Simulation summary

1. hole-induced peroxide defect (self-trapped holes, net charge +2) in amorphous In-Ga-Zn oxide of atomic ratio In:Ga:Zn = 2:1:1: DFT-r2SCAN (remark: a learned potential made the glass; not checked against measurements, and a related check on crystals missed) standard deviation σ of the defect transition level between charge states +2 and 0, over sites at the VB top 0.15 eV, site-to-site spread (1σ) in the +2/0 transition level above Ev for sites at the top of the valence band 0.12 eV
2. self-trapped holes (a peroxide at charge +2) in amorphous In-Zn oxide (In:Zn = 1:5): HISS (remark: a learned potential made the glass; not checked against measurements, and a related check on crystals missed) standard deviation σ of the defect transition level between charge states +2 and 0, over sites at the VB top 0.22 eV, site-to-site spread (1σ) in the +2/0 transition level above Ev for sites at the top of the valence band 0.18 eV